Calculated properties

Q: What does SevenNet-l3i5 (machine-learned potential) give for Sc₄InGeC₂ (P6̄m2)?
A: The Hill shear modulus is 51.78 GPa, the polycrystalline Young's modulus (Hill) is 130.8 GPa, the elastic constant C11 is 170.3 GPa, the elastic constant C12 is 63.40 GPa, the elastic constant C13 is 56.46 GPa and the elastic constant C33 is 141.0 GPa.

Task: estimate the r2SCAN meta-GGA result for Ga2B2As3Sb (R3m).
Answer: Hill shear modulus 64.25 GPa, polycrystalline Young's modulus (Hill) 155.2 GPa, elastic constant C11 175.9 GPa, elastic constant C12 43.03 GPa and elastic constant C13 36.48 GPa